{"compound": "Cu2AlBSe4", "space_group": "I-4", "system": "substitutional silicon impurity at the boron site (SiB)", "method": "DD-RSH-CAM", "(+/−) transition level above the valence band [eV]": 2.19, "(+/−) transition level below the conduction band [eV]": 0.90}
{"compound": "BaAl4Se7", "space_group": "Pc", "system": "(010) surface, ending in Se (out of 3 Se) over Se", "method": "r2SCAN+rVV10", "vertical relaxation of surface selenium (negative towards the centre of the slab) [Å]": 0.21}